Calculated properties

HISS gives a V_O–2H complex near the Al2O3/Al0.25Ga0.75N(0001) interface (0.8 Å into the amorphous Al2O3 from interface 1, the Ga face, (0001), of Al0.25Ga0.75N against Al2O3) (remark: one site in one model; the passivant doesn't stay bonded at the defect; not checked against measurements) an EB (positive = exothermic binding) from 2 atomic H, same charge +1 on both sides of the reaction of 3.68 eV.
HISS gives a C vacancy with added 2 H near the interface of SiO2 on the polar faces of 4H-SiC (3.8 Å into the 4H-SiC from interface 1, the Si face, (0001), of 4H-SiC against SiO2) (remark: one site in one model; not checked against measurements) an EB (positive = exothermic binding) from 2 atomic H, same charge +2 on both sides of the reaction of 5.02 eV, an EB (positive = exothermic binding) from 2 atomic H, same charge +1 on both sides of the reaction of 5.03 eV, an EB (positive = exothermic binding) from 2 atomic H, same charge 0 on both sides of the reaction of 5.11 eV, an EB (positive = exothermic binding) from 2 atomic H, same charge -1 on both sides of the reaction of 4.74 eV, an EB (positive = exothermic binding) from 2 atomic H, same charge -2 on both sides of the reaction of 4.36 eV and a binding energy (positive if bound) relative to 2 free H atoms (Fermi level at the VBM of 4H-SiC) of 5.02 eV.
HSE06 hybrid DFT gives V_O+2H near the interface of a-SiO2 on a-InGaZnO4 (model 2) (3.2 Å into the amorphous InGaZnO4 from interface 1) (remark: one site in one model; the defect moves or rebonds away from this site; a lower state of another sort isn't counted; an unsure charge correction; a lower structure may be missing; the passivant doesn't stay bonded at the defect; its depth differs with its charge; not checked against measurements) an EB (positive = exothermic binding) from 2 atomic H, same charge +2 on both sides of the reaction of 4.94 eV.
HISS predicts that a V_O–2H complex near the Al2O3/GaN(0001) interface (2.7 Å into the amorphous Al2O3 from interface 1, the Ga face, (0001), of GaN against Al2O3) (remark: one site in one model; the carrier is trapped on other atoms nearby; not checked against measurements) has an EB (positive = exothermic binding) from 2 atomic H, same charge +1 on both sides of the reaction of 3.37 eV.